Crystal & Space group & System & Functional & Remark & Result & measured \\
\hline
Pt₃Se₆Te₂Zr & P3m1, #156 & - & LDA & doubtful: it includes the strain energy of another functional's geometry & ΔEf -0.56 eV atom⁻¹ & - \\
NbS₃Se₃Sn₂ & R3, #146 & - & rev-vdW-DF2 & - & spectral reflectance at 589 nm 32.51 %; 589 nm refractive index 3.003; k at 589 nm 1.332; 193 nm refractive index 1.588; k at 193 nm 2.373 & - \\
LaZnSn2 & P21/m & - & GGA-PBEsol & - & near-Fermi-level density of states (DOS, window half-width ≈ 0.2 eV) 0.436 states/eV per atom & - \\
Zr3Ti5Si8 & Pm & - & SCAN & - & near-Fermi-level density of states (DOS, window half-width ≈ 0.4 eV) 0.350 states/eV per atom & - \\
Al₃Cr & I4/mmm, #139 & - & SOGGA11 & not the ground state & near-Fermi-level density of states (DOS, window half-width ≈ 0.2 eV) 0.596 states/eV per atom; spin polarization near EF 27.58 %; largest single-site spin moment (m_max) 1.810 μB & - \\
AuSnBi & R-3m & - & LDA & doubtful: it relaxed to a cell whose proportions differ from the given one's by over 8% & near-Fermi-level density of states (DOS, window half-width ≈ 0.2 eV) 0.368 states/eV per atom & - \\
Bi₂O₁₀Te₃ & C2/c, #15 & ε_biax = -0.75% in the (001) plane & r²SCAN & - & average electron effective mass 2.35 m₀ & - \\
zinc-blende titanium carbide & - & - & GGA-PBEsol & - & ΔEf -0.14 eV atom⁻¹ & TiC (NaCl type, Fm-3m): formation enthalpy = -185 kJ/mol (298 K) \\
hollandite titanium dioxide & - & - & HSE & - & computed min. direct gap 4.195 eV & TiO2 (anatase, I41/amd): smallest direct gap = 3.5 eV \\
Co₂FePd₃ & Pmm2, #25 & - & EAM (force field) & - & Hill shear modulus 55.94 GPa; polycrystalline Young's modulus (Hill) 152.6 GPa; Poisson's ratio from the Hill-averaged bulk and shear moduli 0.364; longitudinal acoustic velocity (polycrystalline average) 5.036 km/s; polycrystalline transverse sound velocity 2.327 km/s; Debye temperature (elastic) 330.2 K & - \\
C2N2Te & Cmce & - & PET-OMAD-S+D3(BJ) (machine-learned potential) & - & mean atomic volume 20.5 Å³ per atom & - \\
AsCl₃ (arsenic trichloride) & P2₁/c, #14 & under 8 GPa & rev-vdW-DF2 & - & average electron effective mass 1.21 m₀ & - \\
NiTe5 & Cmmm & - & vdW-DF3-opt2 & doubtful & near-Fermi-level density of states (DOS, window half-width ≈ 0.2 eV) 0.518 states/eV per atom & - \\
ClFPb & - & ultrathin sheet & HSE03 & - & computed min. direct gap 5.110 eV; directionally averaged hole effective mass (harmonic mean) 0.897 m₀ & - \\
CdHgSe₆Te₄Zn₈ & C2, #5 & - & SOGGA & - & ΔEf -0.44 eV atom⁻¹ & - \\
Ba₄Br₁₀Sn & I4/m, #87 & - & GGA-PBEsol & - & directionally averaged hole effective mass (harmonic mean) 1.659 m₀ & - \\